Simulation summary

Task: estimate the RPBE//r2SCAN+rVV10 result for the etch step (*O)3SiF + CHF3(g) → (*O)2SiF2 + *OCHF2 (CHF3 breaking the Si-O back bond) on α-cristobalite SiO2(101) with 4.9 F per nm² (1.63 nm² cell) (remark: not checked against measurements).
Answer: pre-reaction adsorption energy (negative = favorable) 0.13 eV, relative energy of the product (separated reactants = 0) 1.58 eV and ΔEr for the best of the sites examined (separated reactants to product) 1.36 eV

Q: What does rev-vdW-DF2//r2SCAN+rVV10 give for the etch step (*Si)3Si• + Br2(g) → (*Si)3SiBr + Br(g) (the dangling bond taking Br from Br2) on Si(111):F with one F per top Si (1.15 nm² surface cell) (remark: not checked against measurements; without the halogen atom's spin-orbit coupling)?
A: The pre-reaction adsorption energy, negative for a bound state is -0.39 eV, the overall reaction energy, separated reactants to separated products is -1.22 eV and the ΔE_rxn (separated reactants → adsorbed products, before desorption) is -1.52 eV.

Task: estimate the rev-vdW-DF2//r2SCAN+rVV10 result for the reaction BCl3(g) → BCl2* + Cl* (dissociative adsorption; BCl2 goes to the Ge atom and Cl to the Si atom) at the two atoms of one dimer (bare Si and bare Ge) on otherwise hydrogen-terminated Si(001) 2x1 surface (2.36 nm² surface cell) (remark: not checked against measurements).
Answer: adsorption energy prior to reaction, negative for binding -0.38 eV and product energy referenced to the separated reactants -1.82 eV